TlPO3 in P212121; r2SCAN meta-GGA; magnetic moment per atom 0.0 μB per atom
Mg2W3O8 in P2_13; r2SCAN meta-GGA; mean atomic volume 12 Å3/atom
Li3Zr2NbIrPt2Ga3 in Imm2; r2SCAN meta-GGA; bulk modulus B 153 GPa
HfTe in P-6m2; Boltzmann transport at a constant relaxation time (r²SCAN's bands fitted to HSE06's, with spin-orbit coupling); doping-optimized n-type power factor at 600 K for a 10 fs scattering time 77.6 μW/(cm K²); n-type PF_max (best axis, 600 K, τ = 10 fs) 82.7 μW/(cm K²); thermopower of the undoped material at 600 K -11 μV K⁻¹; electron conductivity effective mass m*c (n = 10²⁰ cm⁻³, T = 600 K) 0.43 mₑ; thermopower at 600 K for electron doping of 10²⁰ cm⁻³ within the constant scattering time approximation -88 μV K⁻¹; transport effective mass of holes for p = 10²⁰ cm⁻³ at 600 K 0.21 mₑ
Zr2InN in P63/mmc; r2SCAN meta-GGA; electrical resistivity at 300 K 31 μΩ-cm
calcium gallate in Pmmn, no spin; r2SCAN meta-GGA; calculated Eg 4.0 eV
RhSi2 in Fm-3m; DFT (PBEsol); mass density 5.90 g cm⁻³; formation energy ΔEcp relative to the most competing phases 46 meV/atom; density of states at the Fermi level 0.32 per eV per atom
PaOs3B (221) in Pm-3m; r²SCAN+rVV10; WF 4.5 eV
Be2GeO4 in I-42d; r2SCAN meta-GGA; modulus of rigidity (G) 108 GPa; modulus of elasticity in tension 270 GPa
lanthanum nickel carbide in Amm2; r2SCAN meta-GGA; mass density 6.61 g cm⁻³; formation energy ΔEcp relative to the most competing phases -33 meV/atom; atomization energy per atom 6.30 eV/atom; density of states at the Fermi level 0.51 per eV per atom
CePd6O8 in Pm-3; r2SCAN meta-GGA; bulk modulus B 173 GPa
tricopper silicide in Pmmn; r2SCAN meta-GGA; formation enthalpy -0.1 eV/atom [expt.: Cu3Si (phase not stated): formation enthalpy = -13.6 kJ/mol]
2H-niobium ditelluride; r²SCAN+rVV10 (remark: the magnetic order is undecided); magnetic moment per atom 0.0 μB per atom
Cs2ErAlO4 in I-4; PBE0; ε∞ 2.95; frequency of the lowest-lying optic mode at the zone centre 35 cm-1; highest Γ-point phonon frequency including LO–TO splitting 801 cm-1
Sr3DyMn2O8 in Amm2; r2SCAN meta-GGA; formation enthalpy -2.9 eV/atom
CdZn(CN2)2 in P-4m2; r²SCAN+rVV10; mean atomic volume 14 Å3/atom
HfCuSi (112) in Pnma; r2SCAN meta-GGA; E_surf 2.0 J/m2
Mg3TeO6 in R-3; G0W0 from r²SCAN; calculated smallest vertical QP gap minus fundamental QP gap (G₀W₀ without e–h interaction) 0.24 eV
Ta2VO6 in P42/mnm, temperature: 300, grain: 50; Boltzmann equation in PET-OMat, on a structure that the potential relaxed and DFT didn't (remark: without scattering by spins); directionally averaged lattice contribution to the thermal conductivity at room temperature (MLFF + BTE) 7.92 W/m-K; κL along the highest-κL direction (BTE, MLIP, 300 K) 8.47 W/m-K; phonon thermal conductivity κph in the direction where it is lowest, from the Boltzmann equation with an ML potential at room temperature 6.83 W/m-K; κL,max/κL,min at room temperature (MLIP, BTE) 1.24; average isotopically pure lattice thermal conductivity at room temperature (BTE, machine-learning potential) 7.92 W/m-K; BTE-calculated a-axis lattice thermal conductivity κL at room temperature using a machine learning potential (MLP) 8.47 W/m-K
RbSnF3 in Pnma; r2SCAN meta-GGA; calculated Eg 4.0 eV
Al10As4S9 in R3; HSE06 hybrid DFT; calculated Eg (direct) 3.12 eV
CaCuTiNbO6 in R3; HSE06 hybrid DFT; formation enthalpy -2.6 eV/atom
BaY3Te4 in R-3m; r²SCAN+rVV10; mass density 5.90 g cm⁻³; formation energy ΔEcp relative to the most competing phases 28 meV/atom; atomization energy per atom 4.82 eV/atom; density of states at the Fermi level 0.41 per eV per atom
InGaAl3BiSb4 (0001) in R3m; r²SCAN+rVV10 (remark: may be polar); E_surf 0.8 J/m2